Simulation summary

## Au$_2$SrGeSe$_2$S$_2$ (space group C2)
r2SCAN+rVV10 and r2SCAN results
wavenumber of the most intense Raman band: 236 cm^-1
Raman peak area percent (strongest line): 30
Raman efficiency of the strongest peak: 4100 ×10⁻⁹ per cm per sr
total Raman scattering efficiency S: 14000 ×10⁻⁹ per cm per sr
average high-frequency dielectric constant ε$_∞$: 6.76

## Fe4TeSe3 (space group Amm2)
r2SCAN+rVV10 results
phonon free energy at 50 K: 30 meV atom⁻¹
phonon free energy at 100 K: 25 meV atom⁻¹
phonon free energy at 200 K: 5 meV atom⁻¹
phonon free energy at 298 K: -27 meV atom⁻¹
phonon free energy at 600 K: -166 meV atom⁻¹
phonon free energy at 1000 K: -409 meV atom⁻¹

## Sr2CaUO6 (space group P21/c), electrons
HSE06 + spin-orbit coupling results
remark: The electrons are so heavy that they may hop rather than move in bands, which the calculation assumes
Seebeck coefficient S at T = 900 K and doping concentration 1e+18 cm⁻³: -812 uV/K
Seebeck coefficient S at T = 900 K and doping concentration 1e+19 cm⁻³: -614 uV/K
Seebeck coefficient S at T = 900 K and doping concentration 1e+20 cm⁻³: -416 uV/K
Seebeck coefficient S at T = 900 K and doping concentration 1e+21 cm⁻³: -211 uV/K

## Ba2InSbS5 (space group Cmc21)
r2SCAN+rVV10 results
remark: has imaginary modes
minimum phonon frequency (negative if imaginary): -92 cm^-1
max. phonon frequency: 345 cm^-1
frequency of the highest longitudinal optical (LO) mode at the Γ point: 344 cm^-1

## TaMnMg$_2$O$_6$ (space group P1), at 600 K
r2SCAN+U results
lattice contribution to the thermal conductivity along a within one grain of size 100 nm: 3.0 W/(m K)
lattice thermal conductivity κ$_L$ of an individual 100 nm crystallite along the b axis: 3.0 W/(m K)
lattice thermal conductivity along the c axis within a single 100 nm grain: 3.1 W/(m K)

## half-Heusler BiRhZr
r²SCAN results
highest electromechanical coupling k² in the thickness-shear mode: 2.8 %
largest effective e$_{31}$ of a substrate-clamped film: 0.71 C m⁻²
maximum piezoelectric energy-harvesting figure of merit (FOM): 2.3 GPa

## Zn2SnSiAs4 (space group I-4)
r²SCAN results
Sn rms displacement ⟨u²⟩^(1/2) per Cartesian component at 0 K: 3.8 pm
Sn rms displacement ⟨u²⟩^(1/2) per Cartesian component at 300 K: 9.1 pm

## luzonite-type GaIn$_3$As$_4$ (space group P$\bar{4}$3m), 2p3/2 core orbital of gallium
HSE results
binding energy with respect to the top of the valence band: 1113.77 eV

## Sn$_2$OF$_5$ (space group C2/m)
HSE results
electronic dielectric constant: 2.73
optical refractive index: 1.65
birefringence δ: 0.066
normal-incidence reflectivity from ε$_∞$: 0.061
high-frequency polarizability α$_∞$: 10.0 Å³ per formula unit

## Ge
r²SCAN results
Ge RMS displacement per axis at 298 K: 0.085 angstrom

## wurtz-stannite SnCdAg$_2$S$_4$
r²SCAN results
average high-frequency dielectric constant ε$_∞$: 6.60
isotropic average of the static dielectric tensor: 9.4
mean polar phonon frequency: 31 meV
mean energy of the phonon modes ⟨E$_{ph}$⟩: 21 meV

## pseudobrookite-type Ti$_2$MgO$_5$
r²SCAN results
gravimetric heat capacity (T = 300 K): 0.741 J/g·K